DFT results

formula & symmetry & method & DOS at EF [per eV per atom] \\
\hline
La2Ni4ZnAs3 & P-4m2 & DFT (r2SCAN) & 0.56 \\
LiMgPd4Sn2 & #166 & DFT (r2SCAN) & 0.35 \\
SrCu4Zn8 & #139 & DFT (r2SCAN) & 0.40 \\
Ni2RhCu2 & #12 & DFT (r2SCAN) & 0.96 \\
Zr6Al2S & #14 & DFT (r2SCAN) & 0.86 \\
Ti2TeSe & #14 & DFT (r2SCAN) & 0.56 \\
Ce5Ru3Al2 & #146 & DFT (r2SCAN) & 1.15 \\
Fe2Ni3 & #12 & DFT (r2SCAN) & 0.66 \\